First-principles data

Task: estimate the HSE06 hybrid DFT result for an Ir-for-Ti substitution in antiferrodistortive strontium titanate (charge +1, spin 1, about C1 symmetry, nucleus: O with 1 Ir at 1.88 Å, 1 Ti at 2.13 Å and 2 Sr at 2.68 to 2.69 Å, 1.88 Å from the atom with the most spin) (remark: some of the distortion may be the host's own).
Answer: ¹⁷O Fermi contact term -10.4 MHz, ¹⁷O anisotropic HFCC A_aniso (A∥ = A_iso + 2A_aniso) 11.4 MHz, e²qQ/h for ¹⁷O -4.03 MHz, quadrupole asymmetry parameter 0.03, Voronoi spin population of the atom 0.271 electrons and s-orbital spin population in the atom's PAW sphere 0.004 electrons

Task: estimate the PBEsol on HSE06 geometries result for a Si-for-Zr substitution neighboring the O self-interstitial in monoclinic zirconia (charge +1, spin 1/2, about C1 symmetry, nucleus: O with 3 Zr at 2.05 to 2.12 Å, 2.54 Å from the atom with the most spin).
Answer: ¹⁷O Fermi contact term -2.14 MHz, ¹⁷O anisotropic HFCC A_aniso (A∥ = A_iso + 2A_aniso) -4.29 MHz, e²qQ/h for ¹⁷O 2.00 MHz and Voronoi spin population of the atom 0.026 electrons

Q: What does DD-PBE0 on HSE06 geometries give for a Cu-for-Zn substitution neighboring Li in an interstitial position in zincite (zinc oxide) (charge +1, spin 1/2, about C1 symmetry, nucleus: O with 1 Cu at 1.87 Å and 3 Zn at 1.97 to 2.00 Å, 1.87 Å from the atom with the most spin)?
A: The ¹⁷O Fermi contact term is -9.49 MHz, the ¹⁷O anisotropic HFCC A_aniso (A∥ = A_iso + 2A_aniso) is -11.3 MHz, the e²qQ/h for ¹⁷O is -1.08 MHz and the Voronoi spin population of the atom is 0.060 electrons.

Task: estimate the HSE06 hybrid DFT result for a Fe-for-Ga substitution neighboring a Hf-for-Ga substitution in monoclinic gallium oxide (charge +1, spin 5/2, on the Ga site with 6 O at a mean 2.00 Å and the Ga site with 6 O at a mean 2.00 Å, about C1 symmetry, nucleus: O with 2 Ga at 1.84 Å and 1 Fe at 1.96 Å, 1.96 Å from the atom with the most spin).
Answer: ¹⁷O Fermi contact term -15.6 MHz, ¹⁷O anisotropic HFCC A_aniso (A∥ = A_iso + 2A_aniso) -1.84 MHz, e²qQ/h for ¹⁷O 5.98 MHz, quadrupole asymmetry parameter 0.14, Voronoi spin population of the atom 0.112 electrons and s-orbital spin population in the atom's PAW sphere 0.009 electrons